DFT results

[HSE06] (010) Ag3CsSe2 surface (C2/m), outermost layer Ag3CsSe2, subsurface Ag3CsSe2, from the bulk band edges: EA = 3.67 eV
[HSE06] GeO2 (Pna21), (010) surface, ending in O over Ge, O and O, from the bulk band edges: EA = 5.48 eV
[HSE06] (001) AgAs2F12 surface (P-1), outermost layer F, subsurface F and AsF, from the bulk band edges (remark: The electron affinity lies outside the usual range, so it may be wrong): EA = 8.78 eV
[HSE06] BaZrN2 (P4/nmm), (001) surface, ending in Ba over N, from the bulk band edges: EA = 0.48 eV
[r2SCAN+U] BiCoSeO6 (P-31c), (10-12) surface, ending in 3 O over O, from the bulk band edges: EA = 5.03 eV
[r2SCAN+U] (101) MoVFeO7 surface (P-1), outermost layer O (out of FeO2), subsurface Mo, 2 O, O, FeO (out of FeO2) and 2 O, from the bulk band edges: EA = 6.08 eV
[r2SCAN+U] Ca2CoTeO6 (P21/c), (001) surface, ending in 2 O over CoTe, from the bulk band edges: EA = 3.36 eV
[HSE06] HgCd2O3 (R-3m), (01-12) surface, ending in Cd over O, from the bulk band edges: EA = 4.09 eV
[HSE06] (11-23) huntite-type neodymium ferroborate surface, outermost layer O, subsurface 2 O and B, from the bulk band edges (remark: 4f levels left out): EA = 3.88 eV
[r2SCAN] (111) Cu2YO4 surface (C2/c), outermost layer Cu, subsurface O, from the bulk band edges: EA = 4.43 eV
[HSE06] (11-20) rhombohedral lanthanum aluminate surface (R-3c), outermost layer 2 O, subsurface O, from the bulk band edges: EA = 2.17 eV
[r2SCAN] CsSbClF3 (I-42m), (112) surface, ending in SbF2 over 2 F, from the bulk band edges: EA = 2.17 eV